Calculated properties

[r2SCAN+rVV10] Ba6Se3SBr2 (No. 12): mean atoms-in-molecules (AIM) basin volume for Ba = 29.3 Å3, mean atoms-in-molecules (AIM) basin volume for Se = 41.9 Å3, mean atoms-in-molecules (AIM) basin volume for S = 38.8 Å3, mean atoms-in-molecules (AIM) basin volume for Br = 39.4 Å3
[r²SCAN] Cs2CuF8 (No. 12): absolute value of the nuclear quadrupole coupling constant of copper = 79.5 MHz, highest nuclear quadrupole resonance frequency of copper = 39.7 MHz
[r²SCAN] HoCr4Al8 (No. 139) (remark: 4f moments left out): d ln μ/d ln V of the magnetic moment μ = 1.01, bulk modulus of elasticity = 97.7 GPa
[r2SCAN+U] K2SrNpO4 (No. 10): V/N = 17.6 Å³ per atom